As_Sc in Al<sub>3</sub>Sc(111) (Al/Sc-terminated, site depth 0.2 Å) (optimized geometry has As off its nominal site) was studied in RPBE on rescaled rev-vdW-DF2 geometries (remark: the same calculation in rev-vdW-DF2 missed its lab check on pure metals), where its ΔE<sub>sub</sub> (As from AsH<sub>3</sub>(g) − 3/2 H<sub>2</sub>(g), Sc to Sc(s)) equals 1.25 eV and its E<sub>segr</sub> from a like site at 4.9 Å depth to this site (negative if exothermic) equals -1.21 eV.
Within HSE06 on r2SCAN geometries, an O atom (bonded to 2 Ga and 1 Zn; 2.56 Å from the defect) at an O vacancy holding one H (charge -1; as H on metal; the missing O was bonded to 1 Ga and 3 Zn; nearest metals Ga at 1.6 Å, Zn at 1.6 Å, Ga at 2.0 Å, Ga at 3.2 Å and Ga at 3.3 Å) in a-In–Ga–Zn–O with cation ratio In:Ga:Zn = 1:3:2 (remark: such values missed their lab check; a learned potential made the glass; it may ionize in a larger cell; metals trap two of the electrons, and in HSE06 such forms are almost never as stable as charge +1) is found to have a ¹⁷O quadrupole coupling C_Q (eQV_zz/h) of 4.26 MHz.
the reaction SnH<sub>2</sub>(py)(g) + e⁻ → SnH(py)(g) + H⁻(g) (py: pyridine) was studied in ωB97M-V//ωB97X-D3(BJ) (remark: not checked against measurements), where its thermochemical threshold E<sub>th</sub>(0 K) equals 1.98 eV.
Within r2SCAN+rVV10, the reaction N-H* + Ti(OiPr)4 → N-Ti(OiPr)3* + iPrOH (first ligand exchange) on β-Si3N4(0001) with 6.0 NH2 and 6.0 NH per nm² (1.50 nm² cell) is found to have a new Ti-N bond length in the product of 1.91 Å.
An O atom (bonded to 2 In and 1 Ga at 1.86 to 2.19 Å) in low-density a-InGaZnO<sub>4</sub> (ρ = 5.24 g/cm³) (sample 8, generated by quenching, no defect introduced) was studied in LAK on r2SCAN geometries (remark: such values missed their lab check; a learned potential made the glass), where its ¹⁷O quadrupole coupling C_Q (eQV_zz/h) equals 3.80 MHz.
Within r2SCAN meta-GGA, interstitial H in amorphous In-Sn-Zn oxide (In:Sn:Zn = 3:1:2) (145-atom sample no. 4, Fermi level at the conduction band minimum, against ½H2) (remark: a learned potential made the glass; the activation energy is too high, to judge by measurements) is found to have a formation plus migration energy for long-range diffusion, from the lowest-energy site, charge state +1 of -0.22 eV.
Within RPBE, a Si dangling bond (backed by three Si) near the interface of Al2O3 on Si(001) (0.9 Å into the Si from interface 1, the upper (001) face of Si against Al2O3, total charge 0, reaction: Si-H + H2O → Si-OH + H2) (remark: one path at one site in one model; not checked against measurements) is found to have an E<sub>IS</sub> − [E(neutral passivated site) + E(H<sub>2</sub>O, gas)] of 0.85 eV and a final-state energy minus the summed energies of the separate neutral passivated site and gas-phase H<sub>2</sub>O molecule of 0.64 eV.
Al on W's site in free-standing monolayer 2H-WS2 was studied in dielectric-dependent range-separated hybrid r2SCAN, where its highest thermodynamically stable charge state equals 1 e and its lower end of the range of stable charges equals -2 e.
The reaction SiH2* → Si* + H2(g) (elimination from an adsorbed fragment; the group's H leaves with one of its own H atoms) bridging neighbouring atoms of two dimers in one row (Ge and Ge) on otherwise hydrogen-terminated Si(001) 2x1 surface whose outermost substrate layer is Ge (2.36 nm² simulation cell) was studied in HSE06-D3(BJ)//r2SCAN+rVV10 (remark: not checked against measurements), where its energy change of reaction, final state = separated products equals 1.24 eV, its E<sub>rxn</sub>, adsorbed final state, no desorption equals 1.21 eV and its desorption energy of the volatile product equals 0.04 eV.
Within PBE0-D3(BJ)//ωB97X-D3(BJ), the gas-phase ion-pair formation e⁻ + SiH3(NsBu2) → SiH2(NsBu2)⁺ + H⁻ + e⁻ (remark: not checked against measurements) is found to have a thermochemical threshold E<sub>th</sub>(0 K) of 8.97 eV.
Within ωB97X-D3(BJ), the transition state of the gas-phase ligand exchange Si(CH3)3(N(CH3)2) + SiH2Cl2 → SiCl(CH3)3 + SiH2ClN(CH3)2 (reaction path with spin multiplicity 1) is found to have an imaginary-mode wavenumber (magnitude) of 127 cm⁻¹ and a Hirshfeld fragment charge (first reactant) of 0.18 e.
Within harmonic transition-state theory on r2SCAN+rVV10//rev-vdW-DF2, the surface reaction Ti(NH)Cl<sub>2</sub>(ads) → Ti(HCl)NCl(ads) on TiN(100) with N/Ti termination (remark: the same calculation in rev-vdW-DF2 missed its lab check on barriers) is found to have a lg(k<sub>fwd</sub>/s⁻¹) at 200 °C of -19.2, a lg(k<sub>fwd</sub>/s⁻¹) at 300 °C of -13.5, a lg(k<sub>fwd</sub>/s⁻¹) at 400 °C of -9.4 and a log10 of the reverse rate coefficient in s⁻¹ at 300 °C of 12.2.